r²SCAN run on SrCo2P4 (#139) finished: formation energy = -0.68 eV per atom
r²SCAN run on Y2Rh5AgB2 (#127) finished: formation energy = -0.67 eV per atom